Calculated properties

vdW-DF-C09 gives Cd2SnSiBi4 [I-4] a mean atomic volume of 36 Å³/atom.
LDA gives MgPdGa [I4mm] a mean atomic volume of 15 Å³/atom.
HSE06 predicts that Li2Be2PBi [P4mm] has a mean atomic volume of 16 Å³/atom.
r2SCAN predicts that ClHIn [I4/mmm, no. 139] (remark: doubtful: two programs disagree under PBEsol) has a mean atomic volume of 27 Å³/atom.
r2SCAN predicts that Ag4GaSi3Y2 [Amm2, no. 38] has a mean atomic volume of 19 Å³/atom.
r2SCAN gives CuSb [Fm-3m] a mean atomic volume of 20 Å³/atom.
HSEsol predicts that CaRhNiSi2 [I-4m2] (+1.2% uniaxial strain along [110]) has a mean atomic volume of 15 Å³/atom.
PET-OMat-S (machine-learned potential) gives PdAu3 [Pmm2] a mean atomic volume of 17 Å³/atom.
r2SCAN predicts that BaGa3In [I4mm, no. 107] has a mean atomic volume of 25 Å³/atom.
r2SCAN+D3(BJ)-ATM+SOC predicts that KLuSe2 [P-3m1, no. 164] (+1% biaxial strain in the (10-10) plane) has a mean atomic volume of 28 Å³/atom.
PET-MAD-S 1.6+D3(BJ) (machine-learned potential) predicts that NaCu2PSe4 [I-42m] has a mean atomic volume of 22 Å³/atom.
LDA gives ScAg4Al [F-43m] a mean atomic volume of 18 Å³/atom.